Calculated properties

Compound, Symmetry, System, Method, Remark, Result
Si4GeC3, P-43m, (001) in-plane biaxial strain of -1.6%, r2SCAN meta-GGA, without LO-TO splitting, highest Γ-point phonon frequency 685 cm^-1
LuInSe2, R3m, (0001) in-plane biaxial strain of -1%, HSE06 hybrid DFT, -, lattice strain Δd/d0 of the (0001) planes 0.555 %
In2GaAlP4, P3m1, -, GFN1-xTB (tight binding), -, average volume per atom 24.0 Å³/atom
MgBeGeSiAs4, I-4, in the MnBeGeSiAs4 lattice, HSE06 hybrid DFT, -, theoretical electronic band gap 1.48 eV